Calculated properties

Crystal; Space group; System; measured; Theory; Result
K3GdI3Cl3; R3, rhombohedral; -; -; r2SCAN+rVV10; "density 3.28 g/cm³; energy above competing phases 82 meV/atom; cohesive energy 3.55 eV/atom"
Sc3PbC; Pm-3m, cubic; -; -; r2SCAN; "density 6.26 g/cm³; energy above competing phases -50 meV/atom; cohesive energy 5.32 eV/atom; states at Fermi level 0.51 per eV per atom"
chalcopyrite AgInTe2; -; -; density 6.12 g/cm³ (chalcopyrite, X-ray), cohesive energy 2.68 eV per atom (heat of atomization); r2SCAN; "density 5.82 g/cm³; energy above competing phases -37 meV/atom; cohesive energy 2.83 eV/atom"
MgTeO4; P2/c, monoclinic; -; -; r2SCAN; "density 5.46 g/cm³; energy above competing phases -54 meV/atom; cohesive energy 4.34 eV/atom"
Ag2HgSiTe3S; Cm; -; -; r2SCAN+rVV10; "density 6.26 g/cm³; energy above competing phases 66 meV/atom; cohesive energy 2.98 eV/atom"
Co4Pd3; I4/mmm, tetragonal; -; -; revTPSS; "density 10.66 g/cm³; states at Fermi level 0.84 per eV per atom"
Ca2Pd2Sb; C2/c; -; -; r2SCAN; "density 6.12 g/cm³; energy above competing phases 34 meV/atom; cohesive energy 3.89 eV/atom; states at Fermi level 0.37 per eV per atom"
TlHf4S8; R-3m; -; -; r2SCAN+rVV10; "density 5.66 g/cm³; energy above competing phases 16 meV/atom; cohesive energy 5.80 eV/atom; states at Fermi level 0.32 per eV per atom"
Ba2Zr3MoF20; P1, triclinic; -; -; r2SCAN; "density 4.30 g/cm³; energy above competing phases 15 meV/atom; cohesive energy 5.56 eV/atom"
Sc5Si2Sb2; Cmce, orthorhombic; -; -; r2SCAN; "density 4.50 g/cm³; energy above competing phases -27 meV/atom; cohesive energy 4.82 eV/atom; states at Fermi level 0.72 per eV per atom"
ReCd11As24; C222; -; -; r2SCAN; "density 5.92 g/cm³; energy above competing phases 101 meV/atom; cohesive energy 2.49 eV/atom"
Cu2PdTe6; P-31m, trigonal; -; -; r2SCAN+rVV10; "density 7.78 g/cm³; energy above competing phases 21 meV/atom; cohesive energy 3.18 eV/atom; states at Fermi level 0.49 per eV per atom"
CaPdGa2; Cmcm, orthorhombic; -; -; r2SCAN+rVV10; "density 6.37 g/cm³; energy above competing phases 5 meV/atom; cohesive energy 3.89 eV/atom; states at Fermi level 0.42 per eV per atom"
Sc4Pb2C; I4/mmm, tetragonal; -; -; r2SCAN; "density 6.66 g/cm³; energy above competing phases -20 meV/atom; cohesive energy 4.96 eV/atom; states at Fermi level 0.08 per eV per atom"
CsMnP; P4/nmm, tetragonal; -; -; r2SCAN+rVV10; "density 4.60 g/cm³; energy above competing phases -117 meV/atom; cohesive energy 3.28 eV/atom"
Zr2CdC; P63/mmc; -; -; r2SCAN; "density 6.93 g/cm³; energy above competing phases 29 meV/atom; cohesive energy 5.64 eV/atom; states at Fermi level 0.53 per eV per atom"
TiSn2O6; P4_2/mnm, tetragonal; -; -; r2SCAN; "density 6.09 g/cm³; energy above competing phases 33 meV/atom; cohesive energy 5.43 eV/atom"
double perovskite Nd2MgTiO6; -; -; -; r2SCAN; "density 6.36 g/cm³; energy above competing phases -26 meV/atom"
Li5Ga4; P-3m1, trigonal; -; density 3.8 g/cm³ (trigonal, X-ray diffraction); r2SCAN+rVV10; "density 3.96 g/cm³; energy above competing phases -4 meV/atom; cohesive energy 2.61 eV/atom; states at Fermi level 0.13 per eV per atom"
wurtzite-stannite Cu2HgSiS4; -; -; density 5.218 g/cm³ (wurtz-stannite, 300 K, X-ray); r2SCAN; "density 5.23 g/cm³; energy above competing phases -2 meV/atom; cohesive energy 3.59 eV/atom"
TiV3F4; Pm-3m; no spin; -; r2SCAN; "density 5.06 g/cm³; cohesive energy 3.45 eV/atom; states at Fermi level 1.674 per eV per atom"
LaPdSb2; P4/nmm, tetragonal; -; -; r2SCAN+rVV10; "density 7.93 g/cm³; energy above competing phases 8 meV/atom; cohesive energy 4.56 eV/atom; states at Fermi level 0.68 per eV per atom"
Ca2In2O5; Ima2, orthorhombic; -; -; r2SCAN; "density 5.08 g/cm³; energy above competing phases 101 meV/atom; cohesive energy 4.95 eV/atom"
NaCu2NbS4; Ama2, orthorhombic; -; -; r2SCAN; "density 3.22 g/cm³; energy above competing phases 24 meV/atom; cohesive energy 4.28 eV/atom"
Ti3CrCo2; Cmmm, orthorhombic; -; -; r2SCAN+rVV10; "density 6.47 g/cm³; energy above competing phases 50 meV/atom; cohesive energy 4.97 eV/atom; states at Fermi level 0.76 per eV per atom"
WCo3; P-6m2, hexagonal; -; -; r2SCAN; "density 12.21 g/cm³; energy above competing phases 305 meV/atom; cohesive energy 5.23 eV/atom; states at Fermi level 0.93 per eV per atom"
YPd2Si2; I4/mmm, tetragonal; -; -; PBEsol; "density 7.15 g/cm³; energy above competing phases -65 meV/atom; states at Fermi level 0.47 per eV per atom"
Hf2Fe3Ir; P6_3/mmc, hexagonal; -; -; r2SCAN; "density 13.36 g/cm³; energy above competing phases 38 meV/atom; cohesive energy 6.08 eV/atom; states at Fermi level 0.53 per eV per atom"
IrSi; P213; -; IrSi (Pnma): density 13.065 g/cm³ (X-ray); r2SCAN; "density 13.81 g/cm³; energy above competing phases 131 meV/atom; cohesive energy 6.50 eV/atom; states at Fermi level 0.07 per eV per atom"
Hf2Zr2Co2In5; P2/m, monoclinic; -; -; r2SCAN; "density 9.26 g/cm³; energy above competing phases 1 meV/atom; cohesive energy 4.52 eV/atom; states at Fermi level 0.31 per eV per atom"
NiRhAs; Pnma, orthorhombic; -; NiRhAs (zaccariniite, Cu2Sb type, P4/nmm): density 10.09 g/cm³ (synthetic, directly measured); r2SCAN; "density 10.03 g/cm³; energy above competing phases 32 meV/atom; cohesive energy 4.72 eV/atom; states at Fermi level 0.26 per eV per atom"
stannite Cu2HgGeTe4; -; -; density 6.783 g/cm³ (stannite, 300 K, X-ray); r2SCAN+rVV10; "density 6.71 g/cm³; energy above competing phases 1 meV/atom; cohesive energy 3.01 eV/atom"